Computed values

Compound	Space group	System	Method	Remark	Result
Mg4Pt5Cu	P4/mmm, no. 123	-	HSE06	-	calculated energy gap 0.00 eV
CaCu2Ga3	P6/mmm	Pd substituting for Cu, 1 in 12	PBEsol	-	DOS within ~0.4 eV of E_F 0.275 states/eV per atom
RbPbAs	P63mc	-	LDA	-	calculated maximum gap around the Fermi energy 0.484 eV; calculated energy gap between occupied and unoccupied states 0.484 eV
ordered BeSn0.5Si0.5P2	I-4, no. 82	Au(Be) center (site 1 of 2), 1 in 10	AM05	doubtful: the moment doesn't fit the electron count, so bands are partly filled on this k-mesh	net μ_spin per cell 0.777 Bohr magnetons; maximum spin magnetic moment on a single atom 0.111 Bohr magnetons
Sr3Ag2Ga7	C2/m, no. 12	V(Sr)⁰ center (20-fold site), 36-atom cell	AM05	-	DOS within ~0.4 eV of E_F 0.381 states/eV per atom
FePTe	P21/c, no. 14	(001)-oriented surface, 5.5 Å film	EV93	-	calculated energy gap 0.00 eV
Ba2ZnBi2	Cmc21	Se substituting for Bi (8-fold site), 1 in 12	HSE06	doubtful	substitution energy -1.63 eV
β-PtO2	-	(110)-oriented surface, 9.5 Å film	BLYP	-	work function Φ 6.41 eV
Mo2Ru3Ni	P-6m2, no. 187	-	PBEsol	-	lattice parameter a 2.722 Å; unit-cell parameter c 12.73 Å; crystal density 11.26 g/cm^3; average nearest-neighbor distance 2.615 Å; shortest nearest-neighbor distance 2.562 Å
ordered Hf0.5Ti0.5C	Pmmn, no. 59	(100)-oriented surface, 9.5 Å film	MVS	-	DOS within ~0.2 eV of E_F 0.252 states/eV per atom
HfTi3MoIr3	C2/c, no. 15	-	PBEsol	-	formation energy from the elements -0.78 eV per atom
Hf3Te2	I4/mmm, no. 139	Au(Hf) center (13-fold site), 1 in 15	rVV10	-	substitution energy 0.51 eV